Within r2SCAN meta-GGA, Cu3S3SeV (R3m) is found to have an atomic volume of 20.0 A^3/atom.

Within DFT-LDA, spinel cadmium aluminum oxide (Fd-3m) is found to have an atomic volume of 10.3 A^3/atom.